DFT results

crystal; symmetry; system; theory; result
Zr4ZnN3; P6_3/mmc, hexagonal; point defect Ni_{Zn}, 1 in 6; MACE-MPA-0 (machine-learned potential); ΔE_sub 0.29 eV
Mo3Si4Ge2; C2; -; DFT (PBEsol); "highest Gamma-point phonon wavenumber of the calculated cell 400.6 cm⁻¹; excess enthalpy over a mechanical mixture of P6222 MoSi2 and P6222 MoGe2 23.08 meV per atom"
VPd5As; P4/mmm, tetragonal; point defect Ag_{Pd} (11-fold site), 1 in 20; HSE06 hybrid DFT; "near-Fermi-level density of states (DOS, window half-width ≈ 0.4 eV) 0.250 states/eV per atom; degree of spin polarisation around E_F 29.97 %; total spin moment per cell 9.642 Bohr magnetons; max. atomic spin moment m_s 2.495 Bohr magnetons"
Pd2InO4; I41/a; neutral Pd vacancy, 28-atom cell; DFT (PBEsol); near-Fermi-level density of states (DOS, window half-width ≈ 0.4 eV) 0.634 states/eV per atom